chalcopyrite AgInSe2 in I-42d, tetragonal, neutral Se antisite on the Ag site (Se_Ag), 32-atom simulation cell by LDA => total magnetic moment per cell 1.013 Bohr magnetons, maximum site-projected spin moment 0.539 Bohr magnetons
BaHg in Pm-3m, (110) surface, 17.3 Å film by PBE => work function 2.51 eV
Ge5Si3 in P3m1 by PBEsol => calculated largest spacing between adjacent energy levels near the Fermi level 0.261 eV, calculated gap between the highest occupied and lowest unoccupied levels 0.261 eV
TaTe2 in R-3m, rhombohedral by PBE+D3(BJ) => average DOS within approximately ±0.2 eV of the Fermi level 0.639 states/eV per atom, mean magnitude of the group velocity on the Fermi surface 5.024 10⁵ m/s
wurtzite CdS, (10-10) facet, 18.1-Å-thick slab by vdW-DF2 (remark: doubtful: it includes the strain energy of another functional's geometry) => surface energy per unit area 0.45 J m-2
SrRuBi2 in C2/m, neutral Bi vacancy (8-fold site), 32-atom cell by AM05 (remark: doubtful) => average DOS within approximately ±0.4 eV of the Fermi level 0.491 states/eV per atom
CoCu2 in I4/mmm, (001) surface, 5.5 Å film by LDA (remark: doubtful: it includes the strain energy of another functional's geometry) => surface energy per unit area 2.01 J m-2
WPt3 in I4/mmm, tetragonal, substitutional Re on the W site (Re_W), 20% Re-doped by PBE => average DOS within approximately ±0.4 eV of the Fermi level 0.702 states/eV per atom
CoAl3 in Pm-3m, cubic by r2SCAN => average DOS within approximately ±0.2 eV of the Fermi level 0.331 states/eV per atom
Fe2Ni3Zn in P4/mmm by WC (remark: doubtful: it includes the strain energy of another functional's geometry) => heat of formation 0.00 eV atom⁻¹
TiPtSi in F-43m, neutral Ti-on-Pt antisite, 24-atom cell, from the pure elements by WC (remark: doubtful: it includes the strain energy of another functional's geometry) => defect formation energy 4.80 eV
ordered Al0.625In0.375P0.5As0.5 in P1, triclinic by PBE => electron effective mass m* 0.11 m_e
Fe2SnGe in P-6m2, Ga substituting for Sn (site 3 of 3), 16.7% Ga by vdW-DF-C09 => average DOS within approximately ±0.4 eV of the Fermi level 0.783 states/eV per atom, spin polarisation near the Fermi level -44.34 %, total magnetic moment per cell 18.07 Bohr magnetons, maximum site-projected spin moment 1.562 Bohr magnetons
Al5InAs6 in Cm, monoclinic, (010) facet, 12.2-Å-thick slab by PET-OMAD-S (machine-learned potential) => surface energy per unit area 0.76 J m-2
WSSe in Pm, sheet, 1 layer by PBE+D3(BJ) => cleaving energy 0.60 J m-2
ZnZrO3 in R3c, In substituting for Zn, 1 in 8 by PBEsol (remark: doubtful: the moment doesn't fit the electron count, so bands are partly filled on this k-mesh) => total magnetic moment per cell 0.894 Bohr magnetons, maximum site-projected spin moment 0.281 Bohr magnetons